First-principles data

tetragonal WReO₆ (P4/mmm) by PET-OMAD-S (machine-learned potential) => lowest zone-center optical phonon frequency (negative if imaginary) 54.28 cm^-1
rhombohedral AgCrS₂ (silver chromium disulfide) (R3m) by DFT-PBE => lowest zone-center optical phonon frequency (negative if imaginary) 30.69 cm^-1
tetragonal HfSe₂ (hafnium(IV) selenide) (P4₂/nmc) by DFT-PBE => lowest zone-center optical phonon frequency (negative if imaginary) -54.11 cm^-1
tetragonal NaYBi₆ (P4/mmm) by PET-OMAD-S (machine-learned potential) => lowest zone-center optical phonon frequency (negative if imaginary) 37.19 cm^-1
monoclinic ZrCl₄ (zirconium chloride) (P2/c) by PBE+D3(BJ) => lowest zone-center optical phonon frequency (negative if imaginary) 42.56 cm^-1, average high-frequency dielectric constant 3.372, polarization-averaged long-wavelength refractive index 1.836
rock-salt calcium monosulfide (Fm-3m), (111) plane strained biaxially by -1.2% by PET-OMat-S (machine-learned potential) => lowest zone-center optical phonon frequency (negative if imaginary) 223.5 cm^-1
trigonal Ga₂AlAs₃ (P3m1), (0001) plane strained biaxially by -1.5% by GFN1-xTB (tight binding) => lowest zone-center optical phonon frequency (negative if imaginary) 41.35 cm^-1
InGa2N2As (Cm) by PET-MAD-S 1.6 (machine-learned potential) => lowest zone-center optical phonon frequency (negative if imaginary) 96.93 cm^-1
Mn2FeNi3 (Pmmm) by PET-OMat-S (machine-learned potential) => lowest zone-center optical phonon frequency (negative if imaginary) 112.5 cm^-1
trigonal ordered In₀.₅Ga₀.₅N (P3m1), external pressure of 8 GPa by vdW-DF-C09 => lowest zone-center optical phonon frequency (negative if imaginary) 95.72 cm^-1
IrPt (P4/mmm) by DFT-PBEsol => lowest zone-center optical phonon frequency (negative if imaginary) 141.5 cm^-1
LaIn3 (Pm-3m) by DFT-PBEsol => lowest zone-center optical phonon frequency (negative if imaginary) 74.26 cm^-1
ScNbGe2 (Amm2) by PET-OMat-S (machine-learned potential) => lowest zone-center optical phonon frequency (negative if imaginary) 51.39 cm^-1
CuAu-ordered InGaSb2 (P-4m2) by PBE+D3(BJ) => lowest zone-center optical phonon frequency (negative if imaginary) 39.31 cm^-1
tetragonal Bi₂O₂Se (bismuth oxyselenide) (I4/mmm) by MS2 => lowest zone-center optical phonon frequency (negative if imaginary) 48.21 cm^-1
monoclinic HfSSe (C2/m) by PBE+D3(BJ) => lowest zone-center optical phonon frequency (negative if imaginary) 55.09 cm^-1